DFT results

With DFT (PBEsol), we obtain for orthorhombic Cu4Cd2TiSnSe4Te4 in Amm2 (remark: doubtful: the gap is so narrow that the bands may be crossed or inverted) a computed bandgap energy of 0.1 eV.
Calculations on an I substitutional on Se in a sheet of VSe2 (12.5% I-doped) with DFT (r2SCAN) yield an out-of-plane distance between the outermost atoms of 3.461 Å, an average of the 3 shortest interatomic distances from the doping site of 2.767 Å and a ΔA_atom/A_atom of 2.057 %.
With r²SCAN+rVV10, we obtain for a (100) slab of orthorhombic Mo2CoB2 in Immm (6.3 Å thick film) a work function Φ of 4.6 eV.
Calculations on ScCu2Ag3 in Imm2 with PET-MAD-S 1.6 (machine-learned potential) (remark: doubtful: the cell and its end members may not have kept one structure) yield a ScCu5–ScAg5 mixing energy (F-43m endmembers as reference) of 3.600 meV per atom.
With DFT (PBEsol), we obtain for tetragonal BaCo6As4 in I4/mmm an average volume per atom of 15 Å^3/atom.
With DFT (PBEsol), we obtain for orthorhombic NiB in Pnma a density of states within about 0.2 eV of the Fermi energy of 0.400 states/eV per atom.
With DFT (LDA), we obtain for a (10-10) slab of hexagonal Sc6MnAs2 in P-62m (6.2 Å thick film) a work function Φ of 3.2 eV.
With hybrid DFT (HSE06), we obtain for a Zn substitutional on Ge in trigonal GeSb4Te7 (1-in-4 replacement) a computed maximum bandgap in the neighbourhood of the Fermi energy of 0.458 eV and a computed E_gap (HOMO-LUMO) of 0.458 eV. Measurements on GeSb4Te7 (amorphous) find an optical gap of 0.5 eV (film, optical transmission).